Computed values

SiCH3 adsorbed on Co/Si-terminated CoSi(100); rev-vdW-DF2 (remark: this method missed its lab check); formation energy relative to CH4(g), SiH4(g) and H2(g): -0.34 eV